Calculated properties

RuCoCu2Al6 in P3m1, neutral Al vacancy (site 4 of 6), 40-atom cell, from the pure elements
functional: PET-OMat-S (machine-learned potential)
defect formation enthalpy ΔH_f: 2.7 eV

Y2Ge3N4O3 in P-42_1m
functional: MACE-MPA-0 (machine-learned potential)
bulk modulus: 135 GPa

Ga2Fe6B in P31m
functional: HISS
density of states within about 0.4 eV of the Fermi energy: 0.197 states/eV per atom
DOS spin polarization near E_F: -25.96 %
max. atomic spin moment m_s: 3.020 Bohr magnetons

Co7Hf4Ge6 in Im-3m, Ir incorporated on the Co sublattice (6-fold site), sublattice concentration 1/14
functional: r²SCAN
a-axis length: 7.804 Å
average distance from the dopant site to its 6 nearest neighbors: 2.539 Å
relative change in volume per atom: 0.942 %

MoFeRhNi in I-4m2, (100) surface, 7.3 Å film
functional: r²SCAN
remark: doubtful: it includes the strain energy of another functional's geometry
surface energy γ: 2.8 J/m2

RhMnBaP2 in I-4m2
functional: r²SCAN
density of states within about 0.4 eV of the Fermi energy: 0.538 states/eV per atom

WTaAs2 in Amm2
functional: TPSS
calculated energy gap: 0.0 eV

CuPt2Co2 in Imm2
functional: SOGGA
calculated energy gap: 0.0 eV

ordered CaCuAs0.5Sb0.5 in P-6m2, neutral As interstitial, relative to the pure elements, supercell of 24 atoms
functional: r²SCAN
defect formation enthalpy ΔH_f: 1.6 eV

Au2Ag7 in P-62m, (10-10) surface, 20.6 Å film
functional: r²SCAN+SOC
density of states within about 0.2 eV of the Fermi energy: 0.250 states/eV per atom

ZnCd5S5Te in P3m1, In incorporated on the Cd sublattice (site 1 of 5), sublattice concentration 1/20
functional: r²SCAN
a-axis length: 4.189 Å
unit cell dimension c: 20.61 Å
average distance from the dopant site to its 4 nearest neighbors: 2.560 Å
relative change in volume per atom: 0.825 %

Sr3Ga3Al2 in P21/m
functional: DFT-LDA
density of states within about 0.4 eV of the Fermi energy: 0.391 states/eV per atom